Relaxed structures from a DFT study of these cases:
- a Si vacancy with added H near the interface of nitrided SiO2 on 4H-SiC(11-20)
- a Si vacancy near the interface of nitrided SiO2 on 4H-SiC(11-20)

They can include metastable forms and reference structures, such as a clean host or a free molecule. Learned potentials proposed many of the starting structures, and made any amorphous part.

A periodic cell (C68H5N12O60Si106, charge -3), relaxed in r2SCAN:
251
Lattice="10.6618 0 0 0 10.0772 0 0.2082 1.0451 27.3764" pbc="T T T"
Si 2.643 0.172 0.614
C 2.728 2.133 0.564
Si 0.951 2.883 0.65
Si 8.02 0.404 0.742
Si 9.957 5.388 0.697
Si 6.203 7.818 0.72
C 6.308 9.692 0.702
Si 6.271 2.855 0.793
Si 4.593 5.289 0.789
Si 0.943 7.842 0.783
N 1.011 9.607 0.846
N 7.859 2.155 0.905
N 0.883 4.647 0.851
N 6.218 4.609 0.893
N 4.627 7.042 0.898
N 10.015 7.14 0.892
C 0.045 2.13 2.132
C 8.939 4.67 2.123
C 7.212 7.173 2.143
C 3.626 9.662 2.127
Si 0.083 0.24 2.184
Si 5.383 0.266 2.212
C 5.352 2.149 2.244
Si 3.588 2.748 2.218
Si 8.915 2.78 2.189
C 3.588 4.645 2.22
Si 1.824 5.275 2.217
Si 7.168 5.286 2.208
C 1.882 7.156 2.218
Si 3.653 7.755 2.219
Si 8.987 7.801 2.191
C 8.969 9.703 2.157
Si 2.725 0.222 3.729
C 2.698 2.121 3.726
C 8.069 2.155 3.75
Si 0.923 2.756 3.74
C 0.941 4.649 3.748
Si 9.827 5.287 3.745
C 9.838 7.188 3.745
Si 6.306 7.803 3.742
C 0.945 9.69 3.738
C 6.292 9.696 3.725
Si 8.075 0.251 3.752
Si 6.276 2.771 3.778
C 6.291 4.665 3.756
Si 4.501 5.278 3.778
C 4.524 7.179 3.761
Si 0.964 7.797 3.769
Si 0.067 0.242 5.302
Si 5.401 0.244 5.291
C 0.054 2.137 5.274
C 5.386 2.14 5.285
Si 3.606 2.756 5.294
Si 8.942 2.766 5.309
C 3.61 4.645 5.288
C 8.944 4.655 5.273
Si 1.833 5.277 5.304
Si 7.168 5.289 5.308
C 1.849 7.175 5.283
C 7.184 7.182 5.257
Si 3.629 7.799 5.307
Si 8.957 7.803 5.301
C 3.621 9.689 5.262
C 8.952 9.693 5.276
C 2.721 2.135 6.817
C 8.054 2.142 6.828
Si 0.946 2.762 6.838
Si 6.276 2.768 6.845
C 0.947 4.65 6.823
C 6.282 4.655 6.825
Si 4.507 5.283 6.847
Si 9.834 5.288 6.842
C 4.515 7.177 6.818
C 9.845 7.18 6.815
Si 0.96 7.799 6.842
Si 6.291 7.804 6.821
C 0.955 9.689 6.824
C 6.284 9.693 6.806
Si 2.732 10.318 6.838
Si 8.06 10.323 6.842
C 5.387 2.134 8.348
C 1.863 7.177 8.343
C 7.169 7.189 8.314
C 10.717 2.138 8.356
Si 3.616 2.762 8.383
Si 8.939 2.767 8.394
C 3.615 4.649 8.358
C 8.942 4.655 8.361
Si 1.843 5.284 8.38
Si 7.166 5.306 8.394
Si 3.639 7.797 8.392
Si 8.945 7.797 8.38
C 3.622 9.688 8.356
C 8.951 9.692 8.357
Si 5.402 10.315 8.38
Si 10.724 10.319 8.392
C 2.718 2.133 9.902
C 8.05 2.138 9.913
Si 0.946 2.76 9.916
Si 6.266 2.774 9.91
C 0.946 4.647 9.894
C 6.275 4.643 9.893
Si 4.515 5.288 9.922
Si 9.827 5.298 9.923
C 4.522 7.177 9.902
C 9.882 7.185 9.868
Si 0.971 7.798 9.901
C 0.961 9.69 9.914
C 6.288 9.687 9.882
Si 2.739 10.312 9.931
Si 8.054 10.315 9.927
Si 6.318 7.784 9.954
C 7.293 7.104 11.269
C 10.722 2.126 11.436
C 5.375 2.164 11.404
C 8.943 4.63 11.447
C 3.622 4.65 11.428
Si 1.854 5.289 11.436
Si 7.166 5.337 11.444
C 1.849 7.185 11.404
Si 8.928 7.784 11.423
C 8.953 9.691 11.439
Si 3.612 2.778 11.453
Si 8.937 2.755 11.481
Si 3.68 7.779 11.511
C 3.62 9.696 11.451
Si 5.429 10.312 11.462
Si 10.717 10.303 11.479
C 6.299 9.861 12.947
C 2.678 2.148 13.029
C 8.06 2.145 13.042
Si 0.912 2.729 13.005
Si 6.258 2.759 12.986
C 0.941 4.634 12.976
C 6.273 4.655 13.019
Si 4.491 5.35 13
Si 9.851 5.29 12.95
C 4.432 7.126 13.008
C 9.889 7.171 12.951
Si 0.996 7.781 12.98
Si 2.724 10.333 12.999
Si 8.022 10.285 13.005
C 0.959 9.678 13.069
H 6.67 7.538 13.894
N 10.604 2.004 14.326
N 5.221 2.187 14.291
N 3.488 4.629 14.328
N 1.946 7.136 14.31
Si 5.366 10.465 14.319
Si 1.896 5.393 14.41
Si 3.603 7.81 14.417
Si 8.949 7.811 14.439
N 9.017 9.578 14.355
Si 9.018 2.77 14.517
Si 3.652 2.893 14.456
Si 7.245 5.354 14.462
N 7.386 7.081 14.477
C 3.658 9.692 14.475
Si 10.594 10.327 14.53
C 9.02 4.664 14.551
H 3.137 10.052 15.371
O 6.314 10.17 15.611
O 0.942 5.107 15.745
O 9.729 7.117 15.748
H 8.453 2.273 15.798
O 6.487 4.818 15.822
Si 10.011 5.503 15.884
O 4.142 7.327 15.914
O 3.12 2.515 15.999
O 0.438 9.914 16.086
O 4.156 4.672 17.158
Si 5.749 5.019 17.206
Si 6.385 10.007 17.159
Si 3.33 3.311 17.389
O 9.559 5.062 17.406
Si 4.647 7.573 17.398
O 7.781 9.336 17.591
O 5.848 6.537 17.75
O 5.163 9.085 17.675
Si 0.534 9.965 17.692
O 6.422 1.365 17.876
O 1.911 3.581 18.108
O 0.397 1.427 18.166
O 6.389 3.991 18.291
O 1.953 9.421 18.271
O 4.202 2.485 18.512
O 3.464 7.321 18.498
O 10.091 9.15 18.593
Si 5.807 2.557 18.728
Si 0.952 2.661 19.012
Si 9.89 5.021 18.965
Si 8.532 9.29 18.997
O 0.452 6.04 19.324
Si 2.76 8.502 19.324
O 10.335 3.544 19.466
O 7.906 8.036 19.817
O 8.644 5.492 19.916
O 8.268 10.588 19.96
O 3.923 9.346 20.075
O 1.815 2.162 20.296
O 6.273 2.339 20.262
O 1.81 7.906 20.512
Si 0.68 6.788 20.735
Si 8.456 6.867 20.761
Si 7.197 1.21 20.953
O 9.921 7.396 21.248
Si 4.56 9.786 21.476
O 6.145 10.149 21.476
Si 2.355 1.836 21.756
O 3.747 1.039 21.888
O 1.056 5.715 21.909
O 7.488 6.627 22.035
O 8.056 1.962 22.123
O 1.177 0.98 22.487
O 4.31 8.581 22.534
O 2.651 3.169 22.641
O 9.693 4.117 22.649
O 7.014 4.222 22.946
Si 8.335 3.275 23.031
Si 0.191 5.161 23.161
Si 6.858 5.803 23.288
O 5.319 6.31 23.553
Si 4.949 7.887 23.838
O 10.186 6.368 23.977
O 6.403 8.536 24.053
Si 1.033 10.846 24.081
Si 2.321 3.396 24.207
O 1.206 4.548 24.253
O 10.145 10.718 24.449
O 1.925 9.591 24.527
O 8.598 2.789 24.564
O 7.7 5.989 24.671
O 1.651 2.064 24.833
O 8.893 8.264 25.045
O 7.569 10.528 25.001
O 3.608 3.752 25.095
Si 9.107 6.663 25.124
O 4.017 8.226 25.131
Si 8.902 1.337 25.2
Si 7.437 8.94 25.2
Si 2.862 9.177 25.781
Si 4.048 3.996 26.635
O 9.548 6.128 26.581
O 6.906 8.408 26.617
O 3.404 10.498 26.612
O 9.169 1.32 26.781
O 5.603 3.48 26.828
H 0.425 3.623 26.783
O 4.121 5.626 26.844
O 1.893 8.372 26.792
H 5.977 11.087 27.19

A periodic cell (C68H5N12O60Si106, charge -2, net moment 1 μB), relaxed in r2SCAN:
251
Lattice="10.6618 0 0 0 10.0772 0 0.2082 1.0451 27.3764" pbc="T T T"
Si 2.633 0.171 0.603
C 2.719 2.133 0.56
Si 0.943 2.883 0.641
Si 8.012 0.404 0.732
Si 9.947 5.388 0.687
Si 6.195 7.818 0.716
C 6.299 9.692 0.7
Si 6.262 2.856 0.786
N 0.873 4.646 0.849
Si 4.584 5.289 0.782
Si 0.934 7.842 0.774
N 1.002 9.607 0.845
N 7.849 2.155 0.904
N 6.209 4.609 0.893
N 4.619 7.042 0.901
N 10.006 7.139 0.893
C 0.036 2.13 2.129
C 8.93 4.67 2.121
C 7.202 7.174 2.148
C 3.615 9.662 2.125
Si 0.072 0.24 2.174
Si 5.372 0.266 2.204
C 5.342 2.149 2.242
Si 3.578 2.747 2.208
Si 8.906 2.78 2.181
C 3.579 4.645 2.217
Si 1.814 5.275 2.208
Si 7.16 5.286 2.202
C 1.871 7.156 2.217
Si 3.642 7.755 2.212
Si 8.977 7.801 2.184
C 8.958 9.703 2.154
Si 2.714 0.222 3.718
Si 8.065 0.251 3.742
C 2.688 2.121 3.723
C 8.059 2.155 3.747
Si 0.912 2.755 3.729
C 0.93 4.648 3.745
Si 9.817 5.286 3.734
C 9.826 7.188 3.745
Si 6.294 7.802 3.739
C 0.933 9.69 3.736
C 6.281 9.695 3.724
Si 6.265 2.77 3.769
C 6.281 4.665 3.755
Si 4.49 5.278 3.769
C 4.513 7.179 3.761
Si 0.953 7.797 3.76
Si 0.055 0.243 5.291
Si 5.389 0.243 5.281
C 0.044 2.137 5.271
C 5.375 2.139 5.283
Si 3.594 2.755 5.284
Si 8.932 2.765 5.298
C 3.599 4.645 5.286
C 8.934 4.655 5.27
Si 1.822 5.277 5.294
Si 7.159 5.287 5.298
C 1.837 7.174 5.282
C 7.171 7.181 5.269
Si 3.616 7.8 5.298
Si 8.945 7.804 5.293
C 3.608 9.69 5.259
C 8.94 9.693 5.274
C 2.71 2.138 6.814
C 8.042 2.141 6.824
Si 0.933 2.761 6.827
Si 6.264 2.765 6.833
C 0.937 4.649 6.819
C 6.27 4.655 6.821
Si 4.493 5.282 6.836
Si 9.825 5.284 6.829
C 4.5 7.178 6.821
C 9.831 7.178 6.816
Si 0.945 7.801 6.83
Si 6.277 7.804 6.822
C 0.941 9.69 6.821
C 6.27 9.692 6.807
Si 2.717 10.321 6.824
Si 8.048 10.323 6.831
C 5.375 2.14 8.346
C 1.837 7.177 8.345
C 7.164 7.182 8.337
C 10.706 2.137 8.352
Si 3.601 2.764 8.373
Si 8.928 2.761 8.384
C 3.604 4.653 8.357
C 8.934 4.65 8.354
Si 1.827 5.282 8.37
Si 7.16 5.29 8.373
Si 3.612 7.804 8.374
Si 8.939 7.802 8.368
C 3.604 9.693 8.352
C 8.937 9.691 8.355
Si 5.385 10.324 8.365
Si 10.71 10.32 8.381
C 2.703 2.14 9.899
C 8.038 2.138 9.911
Si 0.928 2.757 9.911
Si 6.257 2.773 9.901
C 0.935 4.646 9.89
C 6.276 4.655 9.889
Si 4.503 5.287 9.91
Si 9.819 5.28 9.913
C 4.507 7.185 9.895
C 9.836 7.174 9.878
Si 0.942 7.799 9.892
Si 6.285 7.811 9.902
C 0.938 9.689 9.912
C 6.271 9.695 9.876
Si 2.715 10.323 9.917
Si 8.045 10.318 9.922
C 10.706 2.127 11.435
C 5.364 2.177 11.399
C 8.93 4.633 11.442
C 3.614 4.658 11.425
Si 1.837 5.279 11.432
C 7.218 7.146 11.356
C 1.832 7.184 11.396
Si 3.623 7.822 11.445
Si 8.964 7.799 11.445
C 3.599 9.712 11.44
C 8.934 9.688 11.444
Si 5.409 10.333 11.449
Si 8.92 2.746 11.484
Si 3.596 2.775 11.45
Si 7.154 5.284 11.46
Si 10.704 10.306 11.484
H 6.734 7.545 12.26
C 6.268 9.84 12.926
C 2.668 2.149 13.027
C 8.041 2.137 13.047
Si 0.897 2.723 13.011
Si 6.253 2.768 12.988
C 0.938 4.63 12.967
C 6.28 4.674 13.022
Si 4.5 5.293 12.999
Si 9.841 5.288 12.969
C 4.354 7.126 12.992
C 9.881 7.17 12.957
Si 0.98 7.785 12.974
Si 2.705 10.339 13.001
Si 8.012 10.268 13.031
C 0.95 9.674 13.069
N 2.006 7.113 14.245
N 10.596 1.992 14.32
N 5.214 2.179 14.274
N 3.5 4.623 14.311
Si 5.364 10.463 14.323
Si 1.902 5.371 14.401
N 9.007 9.572 14.358
Si 9.015 2.771 14.532
Si 3.65 2.881 14.461
Si 7.268 5.429 14.506
N 7.398 7.076 14.534
Si 8.894 7.78 14.491
Si 3.599 7.852 14.481
C 3.649 9.709 14.483
Si 10.578 10.316 14.544
C 9.039 4.649 14.557
H 3.133 10.081 15.378
O 6.322 10.184 15.598
O 0.974 5.104 15.736
O 9.851 7.137 15.733
H 8.448 2.259 15.803
O 6.468 4.763 15.793
Si 10.036 5.514 15.886
O 4.14 7.327 15.929
O 3.118 2.519 15.993
O 0.451 9.906 16.079
O 4.162 4.668 17.146
Si 6.414 10.004 17.149
Si 5.762 4.997 17.19
Si 3.336 3.31 17.395
O 9.58 5.065 17.399
Si 4.681 7.563 17.415
O 7.814 9.345 17.572
O 5.876 6.518 17.725
O 5.195 9.076 17.658
Si 0.549 9.953 17.693
O 6.434 1.363 17.86
O 1.914 3.578 18.103
O 0.419 1.418 18.151
O 1.971 9.396 18.247
O 6.397 3.98 18.284
O 4.212 2.474 18.498
O 3.498 7.314 18.508
O 10.107 9.143 18.594
Si 5.817 2.546 18.724
Si 0.957 2.654 19.009
Si 9.9 5.017 18.963
Si 8.546 9.286 18.993
O 0.465 6.03 19.324
Si 2.775 8.495 19.323
O 10.335 3.533 19.451
O 7.909 8.029 19.796
O 8.65 5.489 19.906
O 8.274 10.582 19.955
O 3.932 9.352 20.066
O 1.822 2.155 20.289
O 6.278 2.326 20.255
O 1.818 7.902 20.504
Si 0.686 6.786 20.734
Si 8.458 6.864 20.751
Si 7.205 1.202 20.953
O 9.924 7.397 21.235
Si 4.564 9.787 21.474
O 6.151 10.143 21.476
Si 2.356 1.832 21.754
O 3.75 1.039 21.887
O 1.059 5.718 21.911
O 7.49 6.628 22.025
O 8.062 1.959 22.119
O 1.176 0.976 22.481
O 4.307 8.58 22.528
O 2.644 3.168 22.635
O 9.695 4.117 22.646
O 7.015 4.222 22.935
Si 8.336 3.275 23.025
Si 0.191 5.162 23.16
Si 6.856 5.802 23.276
O 5.317 6.309 23.543
Si 4.945 7.884 23.831
O 10.185 6.37 23.975
O 6.396 8.536 24.055
Si 1.026 10.844 24.074
Si 2.314 3.393 24.2
O 1.204 4.548 24.255
O 10.138 10.716 24.445
O 1.915 9.588 24.525
O 8.593 2.79 24.561
O 7.695 5.989 24.662
O 1.646 2.06 24.829
O 8.888 8.263 25.048
O 7.562 10.527 25.009
O 3.603 3.747 25.09
Si 9.101 6.663 25.115
O 4.01 8.22 25.126
Si 8.896 1.338 25.193
Si 7.432 8.938 25.198
Si 2.856 9.171 25.772
Si 4.041 3.995 26.625
O 9.536 6.126 26.578
O 6.904 8.405 26.62
O 3.396 10.492 26.611
O 9.165 1.323 26.778
O 5.595 3.478 26.827
H 0.412 3.621 26.778
O 4.111 5.624 26.842
O 1.888 8.368 26.791
H 5.968 11.084 27.186

A periodic cell (C68H5N12O60Si106, charge -1), relaxed in r2SCAN:
251
Lattice="10.6618 0 0 0 10.0772 0 0.2082 1.0451 27.3764" pbc="T T T"
Si 2.631 0.171 0.599
C 2.718 2.133 0.561
Si 0.942 2.883 0.637
Si 8.01 0.404 0.728
Si 9.945 5.388 0.682
Si 6.192 7.819 0.712
C 6.297 9.692 0.7
Si 6.262 2.856 0.784
N 0.871 4.646 0.85
Si 4.582 5.289 0.779
Si 0.931 7.843 0.771
N 1 9.607 0.846
N 7.847 2.154 0.906
N 6.207 4.609 0.895
N 4.617 7.041 0.903
N 10.004 7.139 0.895
C 0.035 2.13 2.13
C 8.928 4.67 2.122
C 7.199 7.174 2.149
C 3.613 9.662 2.126
Si 0.07 0.241 2.171
Si 5.37 0.266 2.201
C 5.341 2.15 2.243
Si 3.576 2.748 2.204
Si 8.905 2.78 2.178
C 3.577 4.645 2.218
Si 1.813 5.275 2.205
Si 7.158 5.287 2.199
C 1.869 7.156 2.218
Si 3.64 7.756 2.209
Si 8.974 7.802 2.181
C 8.956 9.703 2.155
Si 2.712 0.222 3.713
Si 8.063 0.251 3.737
C 2.687 2.122 3.724
C 8.057 2.154 3.748
Si 0.911 2.755 3.725
C 0.929 4.648 3.746
Si 9.815 5.286 3.73
C 9.824 7.187 3.746
Si 6.292 7.802 3.735
C 0.931 9.69 3.737
C 6.279 9.694 3.726
Si 6.264 2.77 3.765
C 6.279 4.664 3.756
Si 4.488 5.278 3.765
C 4.511 7.179 3.763
Si 0.951 7.797 3.756
Si 0.053 0.243 5.285
Si 5.387 0.243 5.275
C 0.043 2.137 5.273
C 5.374 2.138 5.285
Si 3.593 2.755 5.279
Si 8.931 2.764 5.294
C 3.598 4.645 5.288
C 8.933 4.654 5.272
Si 1.82 5.277 5.288
Si 7.158 5.287 5.293
C 1.835 7.174 5.284
C 7.169 7.181 5.271
Si 3.614 7.801 5.293
Si 8.943 7.803 5.288
C 3.606 9.69 5.261
C 8.937 9.692 5.276
C 2.709 2.138 6.817
C 8.04 2.14 6.827
Si 0.932 2.761 6.822
Si 6.263 2.765 6.828
C 0.936 4.649 6.821
C 6.269 4.654 6.823
Si 4.492 5.282 6.83
Si 9.824 5.283 6.823
C 4.498 7.178 6.824
C 9.829 7.177 6.817
Si 0.944 7.8 6.823
Si 6.275 7.803 6.816
C 0.938 9.69 6.823
C 6.269 9.691 6.809
Si 2.714 10.321 6.817
Si 8.046 10.322 6.825
C 1.837 7.177 8.345
C 7.163 7.18 8.34
C 5.373 2.14 8.351
C 10.705 2.137 8.355
Si 3.599 2.766 8.368
Si 8.927 2.759 8.376
C 8.934 4.648 8.357
C 3.604 4.655 8.36
Si 1.826 5.282 8.364
Si 7.159 5.286 8.366
Si 3.611 7.805 8.367
Si 8.939 7.798 8.361
C 3.6 9.695 8.354
C 8.933 9.688 8.359
Si 5.38 10.323 8.354
Si 10.707 10.32 8.374
C 2.702 2.147 9.905
C 8.036 2.133 9.911
Si 0.924 2.758 9.907
Si 6.259 2.771 9.893
C 0.936 4.645 9.893
C 6.274 4.653 9.892
Si 4.502 5.289 9.903
Si 9.82 5.273 9.909
C 4.507 7.188 9.9
C 9.839 7.169 9.879
Si 0.943 7.799 9.88
Si 6.286 7.805 9.895
C 0.933 9.689 9.914
C 6.266 9.693 9.878
Si 2.705 10.33 9.905
Si 8.044 10.315 9.915
C 10.702 2.124 11.439
C 5.367 2.178 11.413
C 8.93 4.623 11.448
C 3.62 4.672 11.432
Si 1.835 5.277 11.428
C 7.225 7.144 11.353
C 1.834 7.185 11.395
Si 3.619 7.838 11.434
Si 8.975 7.788 11.439
C 3.587 9.722 11.44
C 8.931 9.68 11.449
Si 5.375 10.339 11.409
Si 8.915 2.735 11.475
Si 3.588 2.782 11.455
Si 7.161 5.28 11.45
Si 10.705 10.305 11.482
H 6.753 7.506 12.271
C 6.237 9.876 12.935
C 2.666 2.158 13.034
Si 0.889 2.723 13.012
Si 6.246 2.788 12.992
C 0.941 4.629 12.968
C 6.284 4.687 13.022
Si 4.51 5.309 13.002
Si 9.843 5.279 12.972
C 4.35 7.179 13.008
C 9.89 7.164 12.959
Si 0.985 7.79 12.964
Si 8.047 10.243 13.038
Si 2.697 10.351 13.004
C 8.014 2.117 13.051
C 0.95 9.674 13.073
N 2.041 7.107 14.218
N 10.585 1.988 14.319
N 5.215 2.187 14.279
N 3.513 4.636 14.308
Si 1.909 5.363 14.398
N 9.013 9.562 14.364
Si 5.33 10.494 14.382
Si 9.007 2.76 14.547
Si 3.642 2.894 14.469
Si 7.274 5.432 14.513
N 7.405 7.081 14.512
Si 8.91 7.766 14.496
Si 3.604 7.882 14.516
C 3.63 9.734 14.504
C 9.039 4.641 14.558
Si 10.586 10.313 14.557
H 3.101 10.107 15.389
O 6.331 10.157 15.595
O 0.985 5.113 15.731
O 9.86 7.125 15.731
H 8.437 2.246 15.814
O 6.465 4.776 15.79
Si 10.042 5.502 15.898
O 4.149 7.346 15.944
O 3.119 2.535 15.993
O 0.458 9.897 16.079
O 4.167 4.676 17.142
Si 5.767 5.003 17.198
Si 6.43 10.007 17.161
Si 3.34 3.32 17.408
O 9.588 5.052 17.4
Si 4.692 7.572 17.44
O 7.83 9.35 17.57
O 5.89 6.526 17.721
O 5.206 9.087 17.666
Si 0.559 9.95 17.703
O 6.444 1.385 17.823
O 0.438 1.42 18.138
O 1.917 3.582 18.105
O 1.983 9.384 18.238
O 6.405 3.985 18.282
O 4.223 2.475 18.491
O 3.509 7.314 18.521
O 10.115 9.141 18.594
Si 5.828 2.548 18.722
Si 0.965 2.65 19.016
Si 9.902 5.01 18.974
Si 8.554 9.281 19
O 0.465 6.025 19.324
Si 2.776 8.495 19.337
O 10.337 3.522 19.45
O 7.91 8.018 19.783
O 8.646 5.482 19.901
O 8.276 10.576 19.953
O 3.932 9.357 20.07
O 6.288 2.314 20.245
O 1.833 2.146 20.286
O 1.811 7.902 20.503
Si 0.682 6.782 20.738
Si 8.453 6.857 20.751
Si 7.211 1.195 20.961
O 9.919 7.394 21.228
Si 4.566 9.786 21.482
O 6.155 10.137 21.474
Si 2.361 1.83 21.758
O 3.759 1.043 21.888
O 1.056 5.715 21.911
O 7.481 6.624 22.019
O 8.065 1.958 22.118
O 1.18 0.97 22.478
O 4.305 8.578 22.53
O 2.641 3.17 22.632
O 9.693 4.117 22.645
O 7.013 4.218 22.931
Si 8.336 3.275 23.028
Si 0.19 5.159 23.163
Si 6.852 5.798 23.275
O 5.314 6.305 23.543
Si 4.943 7.88 23.833
O 10.186 6.371 23.974
O 6.394 8.533 24.054
Si 1.025 10.841 24.072
Si 2.313 3.392 24.199
O 1.202 4.545 24.257
O 10.137 10.717 24.441
O 1.912 9.584 24.525
O 8.591 2.789 24.562
O 7.695 5.987 24.657
O 1.648 2.057 24.826
O 8.887 8.263 25.049
O 7.56 10.526 25.01
O 3.603 3.745 25.089
Si 9.1 6.662 25.112
O 4.01 8.218 25.129
Si 8.895 1.336 25.191
Si 7.431 8.937 25.196
Si 2.854 9.168 25.77
Si 4.04 3.995 26.622
O 9.533 6.125 26.577
O 6.902 8.403 26.62
O 3.394 10.489 26.613
O 9.166 1.321 26.778
O 5.593 3.477 26.828
H 0.409 3.619 26.777
O 4.109 5.624 26.843
O 1.888 8.367 26.794
H 5.966 11.084 27.186
